DFT results

[r2SCAN meta-GGA] Ba2ClGe2K (Cmmm), wavelength: 633, thickness: 10: lowest principal plasma energy = 0.53 eV, R at 633 nm = 35 %, quasi-static Q_LSPR (−ε_1/ε_2) at 633 nm = 0.00, lightness L* = 62, CIELAB a* = 4, color coordinate b* = -6
[DFT (PBEsol)] magnesium platinum phosphide Mg2PtP (P63/mmc), wavelength: 633, thickness: 10: lowest principal plasma energy = 3.74 eV, quasi-static Q_LSPR (−ε_1/ε_2) at 633 nm = 0.00
[r2SCAN+rVV10] LuSe3 (Cmcm): lowest principal plasma energy = 0.61 eV, solar absorption efficiency of a flat surface = 65 %, quasi-static Q_LSPR (−ε_1/ε_2) at 633 nm = 0.00, R at 633 nm = 27 %
[r2SCAN meta-GGA] RbNaAu intermetallic (Pnma): lowest principal plasma energy = 2.28 eV, solar absorption efficiency of a flat surface = 52 %, quasi-static Q_LSPR (−ε_1/ε_2) at 633 nm = 0.63, R at 633 nm = 48 %, luminous transmittance in daylight (10 nm film) = 71 %
[r2SCAN meta-GGA] orthorhombic CaNbO3, wavelength: 633, thickness: 10: lowest principal plasma energy = 3.30 eV, plasma frequency anisotropy ω_p,mid/ω_p,max along the principal axes = 0.96, photon-energy span of the optically clear window above the lowest-lying plasmon mode = 2.61 eV, R at 633 nm = 45 %, quasi-static Q_LSPR (−ε_1/ε_2) at 633 nm = 1.07, lightness L* = 41
[DFT (PBEsol)] Li2Ga3 intermetallic (P4/mbm), wavelength: 300, thickness: 10: lowest principal plasma energy = 6.33 eV, plasma frequency anisotropy ω_p,mid/ω_p,max along the principal axes = 0.81, R at 300 nm = 65 %, quasi-static Q_LSPR (−ε_1/ε_2) at 300 nm = 1.84, lightness L* = 91, CIELAB a* = -1
[DFT (PBE)] ScCu4Zn intermetallic (F-43m), wavelength: 633, thickness: 10: lowest principal plasma energy = 4.50 eV, R at 633 nm = 67 %, quasi-static Q_LSPR (−ε_1/ε_2) at 633 nm = 0.55, lightness L* = 83, CIELAB a* = 3, color coordinate b* = 6
[DFT (PBEsol)] YAl2 intermetallic (P63/mmc), wavelength: 633, thickness: 10: lowest principal plasma energy = 3.51 eV, R at 633 nm = 57 %, quasi-static Q_LSPR (−ε_1/ε_2) at 633 nm = 0.00, lightness L* = 80, CIELAB a* = 1, color coordinate b* = -2
[r2SCAN meta-GGA] NaBa2Cu3As3 (P-62m), wavelength: 1550, thickness: 10: lowest principal plasma energy = 0.38 eV, photon-energy span of the optically clear window above the lowest-lying plasmon mode = 0.15 eV, R at 1550 nm = 56 %, quasi-static Q_LSPR (−ε_1/ε_2) at 1550 nm = 0.44, lightness L* = 71, CIELAB a* = -13
[DFT (PBE)] SrMg2Ag (Cmcm), wavelength: 300, thickness: 10: lowest principal plasma energy = 3.73 eV, R at 300 nm = 58 %, quasi-static Q_LSPR (−ε_1/ε_2) at 300 nm = 1.39, lightness L* = 89, CIELAB a* = -3, color coordinate b* = -4
[r2SCAN meta-GGA] TaSe4 (Cccm): lowest principal plasma energy = 1.07 eV, solar absorption efficiency of a flat surface = 72 %, luminous transmittance in daylight (200 nm film) = 4 %, R at 633 nm = 23 %, quasi-static Q_LSPR (−ε_1/ε_2) at 633 nm = 0.00, reflectance contrast between polarisations at 633 nm = 12 points
[r2SCAN meta-GGA] indium niobium sulfide In2NbS2 (R3m), wavelength: 633, thickness: 10: lowest principal plasma energy = 1.90 eV, photon-energy span of the optically clear window above the lowest-lying plasmon mode = 0.00 eV, R at 633 nm = 62 %, quasi-static Q_LSPR (−ε_1/ε_2) at 633 nm = 0.72, lightness L* = 74, CIELAB a* = 11
[r2SCAN meta-GGA] strontium lead gold oxide SrPb2AuO6 (Cmmm): lowest principal plasma energy = 1.12 eV, solar absorption efficiency of a flat surface = 74 %, luminous transmittance in daylight (200 nm film) = 8 %
[DFT (PBEsol)] BaPt intermetallic (P63/mmc), wavelength: 1064, thickness: 10: lowest principal plasma energy = 2.26 eV, plasma frequency anisotropy ω_p,mid/ω_p,max along the principal axes = 0.89, R at 1064 nm = 48 %, quasi-static Q_LSPR (−ε_1/ε_2) at 1064 nm = 0.28, lightness L* = 66, CIELAB a* = 0.00
[DFT (PBEsol)] HfRh2Pd intermetallic (P4/mmm), wavelength: 633, thickness: 10: lowest principal plasma energy = 5.17 eV, plasma frequency anisotropy ω_p,mid/ω_p,max along the principal axes = 1, R at 633 nm = 43 %, quasi-static Q_LSPR (−ε_1/ε_2) at 633 nm = 0.00, lightness L* = 75, CIELAB a* = -2
[DFT (PBEsol)] Sc2TiPt3 intermetallic (P-3m1), wavelength: 633, thickness: 10: lowest principal plasma energy = 4.81 eV, plasma frequency anisotropy ω_p,mid/ω_p,max along the principal axes = 1, R at 633 nm = 61 %, quasi-static Q_LSPR (−ε_1/ε_2) at 633 nm = 0.67, lightness L* = 74, CIELAB a* = 9